Simulation summary

When Be on Al's site at the As core of the perfect 60° dislocation in AlAs (space group F-43m) (Burgers vector 1/2⟨110⟩, line along ⟨110⟩, glide plane (111), core structure: glide set, with a 5/7 ring and a single period, one defect per 16.1 Å of line) is calculated with HSE06 on r2SCAN geometries (remark: not checked against measurements; includes the potential of a charged line, which depends on the cell), the ε(+1/-1) − E_VBM,bulk at the core is 1.16 eV. When an Ir(Al) center in aluminum nitride (AlN) (charge +1, spin 1/2, about C1 symmetry, nucleus: Ir with 4 N at 1.97 to 2.06 Å, part of the defect and with the most spin) is calculated with PBEsol on HSE06 geometries (remark: transition-metal guests' couplings missed their lab check; much of the isotropic part may be the PAW potential's error; the PAW potential made test molecules' isotropic parts too large; the orbital term is left out, and may be large; the isotropic part lacks core polarization), the isotropic ¹⁹³Ir hyperfine coupling a is -29.1 MHz. When niobium mononitride (NbN) (space group Fm-3m) (under a constant hydrostatic tension of 2 GPa, in tension along [111], other stresses relaxed, stress and strain counted from the hydrostatic state) is calculated with DFT (r2SCAN) (remark: in r2SCAN the structure is unstable, or nearly so, even before it's strained), the relative change in volume ΔV/V0 under 1% tensile strain is 0.2 %, the relative change in volume ΔV/V0 under 2.5% tensile strain is 0.5 %, the relative change in volume ΔV/V0 under 5% tensile strain is 1.1 %, the relative change in volume ΔV/V0 under 7.5% tensile strain is 1.6 %, the relative change in volume ΔV/V0 under 10% tensile strain is 2.1 % and the relative change in volume ΔV/V0 under 12.5% tensile strain is 2.4 %. When SiH3N(C(CH3)(NCH3))(CH3) adsorbed on Co/Si-terminated CoSi2(110) is calculated with RPBE//rev-vdW-DF2 (remark: the same calculation in rev-vdW-DF2 missed its lab check; some starts fell apart, so it may be short-lived), the adsorption energy E_ads (negative = bound) is 0.59 eV and the reaction energy of formation from gaseous CH4, NH3, SiH4 and H2 is 5.86 eV.